DFT results

- Si<sub>27</sub>C<sub>18</sub>O<sub>45</sub>H<sub>54</sub> supercell representing low-k OSG (SiCOH) with 2 terminal methyls per 3 Si, reaction Si-CH3 + H2 → Si-H + CH4 of one molecule with one Si-CH3 bond, a single typical 1.83 Å bond between the attacked Si (bound to 3 O, 1 C) and the leaving C (bound to 3 H, 1 Si, angles to the bond 109°, 111°, 112°): r²SCAN+rVV10 (remark: the glass is a bond-switching model) ZPE correction to the energy of the unreacted molecule next to the bond (relative to the free gas and bare glass) 0.05 eV, ZPE correction to the reaction energy (relative to the free gas and the empty glass, by-product removed to the gas phase) 0.18 eV
- amorphous organosilicate dielectric (SiCOH) averaging 0.33 methyl groups per silicon atom (simulated as Si<sub>30</sub>C<sub>10</sub>O<sub>55</sub>H<sub>30</sub>), reaction Si-CH3 + HCl → Si-Cl + CH4 of one molecule with one Si-CH3 bond, a single typical 1.83 Å bond between the attacked Si (bound to 3 O, 1 C) and the leaving C (bound to 3 H, 1 Si, angles to the bond 110°, 110°, 112°): r²SCAN+rVV10 (remark: the glass is a bond-switching model) ZPE correction to the energy of the unreacted molecule next to the bond (relative to the free gas and bare glass) 0.07 eV, zero-point energy (ZPE) contribution to the transition state energy, referenced to the isolated molecule and the empty glass 0.04 eV, ZPE correction to the reaction energy (relative to the free gas and the empty glass, by-product removed to the gas phase) 0.08 eV
- amorphous hydrogenated silicon nitride (SiN:H) with 20 atomic percent hydrogen (simulation cell Si<sub>44</sub>N<sub>62</sub>H<sub>26</sub>), reaction Si-N + HF → Si-F + H-N of one molecule with one Si-N bond, one site picked for a low TS, d(Si–N) = 1.78 Å, CN(attacked Si) = 4 N, CN(leaving N) = 1 H + 2 Si, angles to the bond at N = 112°, 133°: r²SCAN+rVV10 (remark: the glass is a bond-switching model) ZPE correction to the energy of the unreacted molecule next to the bond (relative to the free gas and bare glass) 0.07 eV
- amorphous silicon oxycarbide with 9% C and no H (modelled as Si42C10O64), reaction Si-O + NH3 → Si-NH2 + H-O of one molecule with one Si-O bond, at one 1.68 Å bond picked for a low transition state and for a low product, with the attacked Si bonded to 3 O and 1 C, and the leaving O to 2 Si at an angle of 125° to the bond: r²SCAN+rVV10 (remark: the glass is a bond-switching model) ZPE correction to the energy of the unreacted molecule next to the bond (relative to the free gas and bare glass) 0.14 eV, zero-point energy (ZPE) contribution to the transition state energy, referenced to the isolated molecule and the empty glass 0.09 eV, reaction-energy zero-point correction ΔZPE (free gas and pristine glass as reference) 0.09 eV
- a-Al<sub>2</sub>O<sub>3</sub>, reaction Al-O + H2O → Al-OH + H-O of one molecule with one Al-O bond, at a typical 1.79 Å bond making Al–O–Al angles of 125° and 134°, target Al bonded to 4 O, leaving O to 3 Al: r²SCAN+rVV10 (remark: a learned potential made the glass; other bonds change too) ZPE correction to the energy of the unreacted molecule next to the bond (relative to the free gas and bare glass) 0.12 eV
- a-MgSiO<sub>3</sub>, reaction Mg-O + HF → Mg-F + H-O of one molecule with one Mg-O bond, at one 3.05 Å bond picked as typical, with the attacked Mg bonded to 5 O, and the leaving O to 2 Si at angles of 77° and 149° to the bond: r²SCAN+rVV10 (remark: a learned potential made the glass; other bonds change too; counted from a lower form of the glass) ZPE correction to the energy of the unreacted molecule next to the bond (relative to the free gas and bare glass) 0.07 eV
- hydrogenated amorphous silicon carbon nitride (SiCN:H) with 39 at.% H (model composition Si<sub>36</sub>N<sub>22</sub>C<sub>28</sub>H<sub>54</sub>), reaction Si-C + H2S → Si-SH + H-C of one molecule with one Si-C bond, single representative site, bond length 1.85 Å, nearest neighbors 1 H, 1 N and 2 C for the attacked Si and 1 H and 3 Si for the leaving C, whose other bonds lie at 106°, 110° and 116° to the breaking bond: r²SCAN+rVV10 (remark: the glass is a bond-switching model) ZPE correction to the energy of the unreacted molecule next to the bond (relative to the free gas and bare glass) 0.07 eV, reaction-energy zero-point correction ΔZPE (free gas and pristine glass as reference) 0.17 eV
- BPSG (Si<sub>28</sub>B<sub>6</sub>P<sub>4</sub>O<sub>75</sub> model, Si:B:P = 14:3:2), reaction B-O + HCl → B-Cl + H-O of one molecule with one B-O bond, for cleavage of one 1.35 Å bond chosen for its low final-state energy, with attack on B bound to 3 O and the leaving O bridging 1 B and 1 Si at 134°: r²SCAN+rVV10 (remark: the glass is a bond-switching model) ZPE correction to the energy of the unreacted molecule next to the bond (relative to the free gas and bare glass) 0.07 eV
- amorphous SiO<sub>2</sub> with one OH group per six Si atoms (Si<sub>36</sub>O<sub>75</sub>H<sub>6</sub> model), reaction Si-O + H2O → Si-OH + H-O of one molecule with one Si-O bond, one bond selected for low E<sub>TS</sub>, r = 1.63 Å, CN(attacked Si) = 4 O, CN(leaving O) = 2 Si, θ(Si–O–Si) = 138°: r²SCAN+rVV10 (remark: the glass is a bond-switching model) ZPE correction to the energy of the unreacted molecule next to the bond (relative to the free gas and bare glass) 0.07 eV, zero-point energy (ZPE) contribution to the transition state energy, referenced to the isolated molecule and the empty glass 0.00 eV, reaction-energy zero-point correction ΔZPE (free gas and pristine glass as reference) 0.10 eV
- hydrogenated amorphous silicon carbon nitride (SiCN:H) with 21 at.% H (model composition Si<sub>46</sub>N<sub>32</sub>C<sub>26</sub>H<sub>28</sub>), reaction Si-H + NH3 → Si-NH2 + H2 of one molecule with one Si-H bond, at one 1.49 Å bond picked for a low product, with the attacked Si bonded to 1 H, 2 N and 1 C, and the leaving H to 1 Si: r²SCAN+rVV10 (remark: the glass is a bond-switching model; this glass's gap and easiest reactions may be those of defects) ZPE correction to the energy of the unreacted molecule next to the bond (relative to the free gas and bare glass) 0.07 eV, zero-point energy (ZPE) contribution to the transition state energy, referenced to the isolated molecule and the empty glass -0.04 eV, ZPE correction to the reaction energy (relative to the free gas and the empty glass, by-product removed to the gas phase) -0.17 eV
- a-C:H with a hydrogen content of 36 at.% (simulation cell C<sub>96</sub>H<sub>54</sub>), reaction C=C + H2O → C(OH)-CH of one molecule with one C=C bond, at one 1.35 Å bond picked for a low transition state, with the attacked C bonded to 3 C, and the double bond's other C to 3 C at angles of 109° and 115° to the bond: r²SCAN+rVV10 (remark: the glass is a bond-switching model) ZPE correction to the energy of the unreacted molecule next to the bond (relative to the free gas and bare glass) 0.09 eV, zero-point energy (ZPE) contribution to the transition state energy, referenced to the isolated molecule and the empty glass -0.02 eV, reaction-energy zero-point correction ΔZPE (free gas and pristine glass as reference) 0.15 eV
- organosilicate glass (SiCOH) with 25% of the bridging O atoms replaced by CH<sub>2</sub> (Si<sub>32</sub>C<sub>16</sub>O<sub>48</sub>H<sub>32</sub> supercell), reaction Si-C + H2 → Si-H + H-C of one molecule with one Si-C bond, scission of one 1.87 Å bond chosen for its low-energy product, with 2 O and 2 C around the attacked silicon and 2 H and 2 Si around the leaving carbon, whose other bonds lie 107°, 111° and 116° from it: r²SCAN+rVV10 (remark: the glass is a bond-switching model) ZPE correction to the energy of the unreacted molecule next to the bond (relative to the free gas and bare glass) 0.03 eV, reaction-energy zero-point correction ΔZPE (free gas and pristine glass as reference) 0.26 eV